| compound | symmetry | case | functional | result |
|---|---|---|---|---|
| NeHg$_2$SbF$_6$ | P-1 | - | r²SCAN+rVV10 | atomic volume 17.4 Å³/atom |
| Rb2Li2TiTe4 | P42/mcm | temperature: 300 | Boltzmann equation in PET-MAD, on a structure that the potential relaxed and DFT didn't | ratio of coherences' conductivity κ$_C$ to total lattice thermal conductivity at 300 K (Boltzmann equation, machine-learned force field) 22 %; fractional four-phonon scattering rate Γ$_4$/Γ$_{tot}$ of heat-carrying phonons at 300 K from the Boltzmann transport equation (BTE) using an ML interatomic potential 24 %; phonon mean free path at which the normalized cumulative κ$_L$ reaches 0.5 (BTE with an MLFF, T = 300 K) 8.3 nm |